AlMoO₆Sc in P321, No. 150, temperature: 300 by r2SCAN+U => largest eigenvalue of κ_lat (r2SCAN+U, phonon BTE, T = 300 K) 4.54 W/m-K, orientation-averaged κph at 300 K with all elements monoisotopic (Boltzmann transport, r2SCAN with a Hubbard U correction) 4.20 W/m-K, relative weight of four-phonon processes in the scattering of heat-conducting phonons at 300 K (r2SCAN+U Boltzmann transport) 6 %, thermal-conductivity-weighted median phonon mean free path Λ50 at 300 K (Boltzmann transport, r2SCAN with Hubbard U) 36.8 nm
MnF₄ (manganese(IV) fluoride) in Pna2₁, No. 33, temperature: 300 by r2SCAN+U (remark: without scattering by spins) => largest eigenvalue of κ_lat (r2SCAN+U, phonon BTE, T = 300 K) 0.50 W/m-K, orientation-averaged κph at 300 K with all elements monoisotopic (Boltzmann transport, r2SCAN with a Hubbard U correction) 0.45 W/m-K, BTE-calculated LTC along the a axis at 300 K using r2SCAN+U 0.47 W/m-K, b-axis κL at 300 K from the phonon BTE with r2SCAN+U 0.37 W/m-K, phonon thermal conductivity in the c direction at 300 K from the BTE with r2SCAN+U force constants 0.50 W/m-K